Simulation summary

1. CuAsO2 (P-1), sheet, 3 layers: sX-LDA electron affinity 3.2 eV
2. HfZrTi2N4 (R-3m): DFT-r2SCAN density of states within about 0.4 eV of the Fermi level 0.380 states/eV per atom
3. Ni3Sb2As2 (P21/c), (010) slab, 6.4 Å film: DFT-HSE06 work function 4.8 eV
4. Nb4Co5NiAl2 (Amm2): DFT-HSE06 volume 13 Å³/atom